First-principles data

Compound & System & Method & Remark & Base-10 logarithm of the desorption rate constant in s⁻¹ at 200 °C & Base-10 logarithm of the desorption rate constant in s⁻¹ at 300 °C & Base-10 logarithm of the desorption rate constant in s⁻¹ at 400 °C \\
\hline
C2H6(ads) on Si-terminated TiSi2(111), C54 phase & - & detailed balance with unit sticking on r2SCAN+rVV10//rev-vdW-DF2 & the same calculation in rev-vdW-DF2 missed its lab check on binding energies & 11.9 & 12.1 & 12.2 \\
CH3CCH* on Al/Rh-terminated RhAl(110) & - & detailed balance with unit sticking on r2SCAN+rVV10//rev-vdW-DF2 & the same calculation in rev-vdW-DF2 missed its lab check on binding energies & -9.6 & -4.9 & -1.6 \\
cymene adsorbed on Ru(0001) & cymene: p-cymene & detailed balance with unit sticking on optB88-vdW//rev-vdW-DF2 & the same calculation in rev-vdW-DF2 missed its lab check on binding energies & -7.7 & -3.0 & 0.3 \\
NHCHCHNH adsorbed on Al/Ni-terminated NiAl(110) & - & detailed balance with unit sticking on RPBE//rev-vdW-DF2 & the same calculation in rev-vdW-DF2 missed its lab check on binding energies & 11.1 & 12.4 & 13.4 \\
adsorbed PH3 on the Mo–Si-terminated t-MoSi2(110) surface (t = tetragonal) & - & detailed balance with unit sticking on optB88-vdW//rev-vdW-DF2 & the same calculation in rev-vdW-DF2 missed its lab check on binding energies & 0.3 & 2.9 & 4.7 \\
CH2CHCCH adsorbed on the Mo(110) surface & - & detailed balance with unit sticking on rev-vdW-DF2 & this method missed its lab check on binding energies & -33.0 & -23.9 & -17.5 \\
CH2CCH2 adsorbed on the (100) facet of RuAl with Al as the terminating layer & - & detailed balance with unit sticking on rev-vdW-DF2 & this method missed its lab check on binding energies & -0.8 & 2.4 & 4.6 \\
EtCpH adsorbed on Ni/Si-terminated NiSi(010) (axes b < a < c) & EtCpH: 1-ethylcyclopentadiene & detailed balance with unit sticking on RPBE//rev-vdW-DF2 & the same calculation in rev-vdW-DF2 missed its lab check on binding energies & 10.6 & 12.1 & 13.2 \\